monoclinic HfO<sub>2</sub>, boron interstitial (B<sub>i</sub>), total magnetic moment 0 μB for q = +3 and 1 μB for q = +2, metastable configuration at q = +2; DFT-r2SCAN (remark: one charge is never the lowest (negative U); from an extrapolated curve; such barriers missed their lab check, and real ones can be far lower); classical capture barrier from the configuration-coordinate curves (electron capture at charge +3): 0.06 eV; Marcus capture barrier (electron capture at charge +3): 0.08 eV
4H-SiC, carbon divacancy (V<sub>C</sub>–V<sub>C</sub>), on two quasi-cubic C lattice sites, total spin moment 0 μB in the 0 charge state and 1 μB in the -1 charge state; DD-r2SCAN (remark: from an extrapolated curve; such barriers missed their lab check, and real ones can be far lower); classical capture barrier from the configuration-coordinate curves (electron capture at charge 0): 0.24 eV
monoclinic ZrO<sub>2</sub>, tellurium incorporated on the oxygen sublattice (Te<sub>O</sub>), at the O site with 4 Zr neighbors (average distance 2.21 Å), spin moment 0 μB in the +6 charge state and 1 μB in the +5 charge state; HISS (remark: it has rearranged away from the named sites; one charge is never the lowest (negative U); an unsure charge correction; one vibration describes it poorly; such barriers missed their lab check, and real ones can be far lower); classical capture barrier from the configuration-coordinate curves (electron capture at charge +6): 1.59 eV; Marcus capture barrier (electron capture at charge +6): 0.34 eV
β-Ga2O3 [C2/m], Fe on Ga's site, on the Ga site with 6 O neighbours at a mean 2.00 Å, net spin 4 μB at charge +1 and 5 μB at charge 0; DFT-r2SCAN (remark: the spin is unsure; the host also self-traps holes; from an extrapolated curve; such barriers missed their lab check, and real ones can be far lower); classical capture barrier from the configuration-coordinate curves (hole capture at charge 0): 0.04 eV; Marcus capture barrier (hole capture at charge 0): 0.05 eV
ZB GaAs, chromium incorporated on the gallium sublattice (Cr<sub>Ga</sub>), spin state with total moment 3 μB for defect charge 0 and 4 μB for defect charge -1; DFT-r2SCAN (remark: from an extrapolated curve; such barriers missed their lab check, and real ones can be far lower); classical capture barrier from the configuration-coordinate curves (electron capture at charge 0): 0.06 eV; classical capture barrier from the configuration-coordinate curves (hole capture at charge -1): 0.68 eV
α-quartz SiO<sub>2</sub>, carbon interstitial (C<sub>i</sub>), spin state with total moment 0 μB for defect charge 0 and 1 μB for defect charge -1; HISS (remark: one vibration describes it poorly; such barriers missed their lab check, and real ones can be far lower); classical capture barrier from the configuration-coordinate curves (electron capture at charge 0): 0.23 eV; Marcus capture barrier (electron capture at charge 0): 0.03 eV; Marcus capture barrier (hole capture at charge -1): 2.30 eV
β-Si<sub>3</sub>N<sub>4</sub> [P6<sub>3</sub>/m], carbon incorporated on the nitrogen sublattice (C<sub>N</sub>), N site in a shell of 3 Si, mean radius 1.74 Å, charge states 0 and -1 with net moments of 1 μB and 0 μB respectively, the 0 state being metastable; DFT-r2SCAN (remark: from an extrapolated curve; such barriers missed their lab check, and real ones can be far lower); classical capture barrier from the configuration-coordinate curves (hole capture at charge -1): 0.20 eV
InGaZnO<sub>4</sub> [P2/m], rhodium incorporated on the gallium sublattice (Rh<sub>Ga</sub>), ordered cations, spin moment of 0 μB in the +2 charge state and 1 μB in the +1 charge state; DFT-r2SCAN (remark: a lower electronic state was found; one charge would lose its carrier to a band; from an extrapolated curve; such barriers missed their lab check, and real ones can be far lower); classical capture barrier from the configuration-coordinate curves (electron capture at charge +2): 0.19 eV
zinc-blende SiGe [F-43m], Ga on Si's site next to a vacancy of Si, an ordered alloy, net spin 1 μB at charge 0 and 0 μB at charge -1; DFT-r2SCAN (remark: the same atoms are lower as another defect; the spin is unsure; may be a broken-symmetry spin state; from an extrapolated curve; such barriers missed their lab check, and real ones can be far lower); classical capture barrier from the configuration-coordinate curves (electron capture at charge 0): 2.28 eV; classical capture barrier from the configuration-coordinate curves (hole capture at charge -1): 0.13 eV
diamond cubic Si [Fd-3m], complex of a substitutional aluminum atom and a substitutional gold atom (Al<sub>Si</sub>–Au<sub>Si</sub>), spin state with total moment 2 μB for defect charge 0 and 1 μB for defect charge -1; HISS (remark: the spin is unsure; from an extrapolated curve; such barriers missed their lab check, and real ones can be far lower); classical capture barrier from the configuration-coordinate curves (electron capture at charge 0): 0.44 eV; classical capture barrier from the configuration-coordinate curves (hole capture at charge -1): 0.73 eV
α-Al2O3 [R-3c], vacancy of Al, net spin 2 μB at charge +1 and 3 μB at charge 0, in a metastable form at charge +1; DD-r2SCAN (remark: may be a broken-symmetry spin state; the spin is unsure; the carrier changes its orbital on the way; from an extrapolated curve; such barriers missed their lab check, and real ones can be far lower); classical capture barrier from the configuration-coordinate curves (hole capture at charge 0): 0.04 eV
bixbyite In<sub>2</sub>O<sub>3</sub> [Ia-3], oxygen divacancy (V<sub>O</sub>–V<sub>O</sub>), total magnetic moment 1 μB for q = +3 and 0 μB for q = +2, metastable configuration at q = +3; DD-r2SCAN (remark: one charge is never the lowest (negative U); the pair isn't bound at some charges; the host also self-traps holes; such barriers missed their lab check, and real ones can be far lower); classical capture barrier from the configuration-coordinate curves (hole capture at charge +2): 0.34 eV; Marcus capture barrier (hole capture at charge +2): 0.41 eV
wurtzite GaN, complex of arsenic incorporated on the nitrogen sublattice and a gallium monovacancy (As<sub>N</sub>–V<sub>Ga</sub>), spin state with total moment 0 μB for defect charge -1 and 1 μB for defect charge -2; HISS (remark: the same atoms are lower as another defect; a lower electronic state was found; one charge is never the lowest (negative U); such barriers missed their lab check, and real ones can be far lower); classical capture barrier from the configuration-coordinate curves (electron capture at charge -1): 0.01 eV; Marcus capture barrier (electron capture at charge -1): 0.05 eV
hexagonal La<sub>2</sub>O<sub>3</sub>, aluminum incorporated on the lanthanum sublattice (Al<sub>La</sub>), spin state with total moment 0 μB for defect charge 0 and 1 μB for defect charge -1; HISS (remark: depends on the cell's size; such barriers missed their lab check, and real ones can be far lower); classical capture barrier from the configuration-coordinate curves (electron capture at charge 0): 0.09 eV
alpha-Ge, substitutional manganese atom (Mn<sub>Ge</sub>), spin state with total moment 4 μB for defect charge -1 and 5 μB for defect charge -2; HISS (remark: from an extrapolated curve; such barriers missed their lab check, and real ones can be far lower); classical capture barrier from the configuration-coordinate curves (hole capture at charge -2): 0.75 eV
diamond (C), substitutional ruthenium atom (Ru<sub>C</sub>), spin state with total moment 0 μB for defect charge 0 and 1 μB for defect charge -1; DFT-HSE06 (remark: from an extrapolated curve; such barriers missed their lab check, and real ones can be far lower); classical capture barrier from the configuration-coordinate curves (electron capture at charge 0): 0.02 eV